Simulation summary

TiN(111), with a full layer of O in the places of the next N, and H on one O in three, carrying the product of O-H* + Ru(dmbd)(CO)3 → O-Ru(CO)3(dmbd·H)*, reaction Ru(CO)3(dmbd·H)* + H2 → Ru(CO)2(dmbd·H)(H2)* + CO, 0.93 nm² surface unit cell; r²SCAN+rVV10; Ru–H bond length of the newly formed bond in the product: 2.00 angstrom